Formula & Space group & Method & Resistivity at 300 K [μΩ cm] \\
\hline
B1 Mo3 & #63 & r2SCAN & 48 \\
Re2 Zr1 & #194 & r2SCAN & 65 \\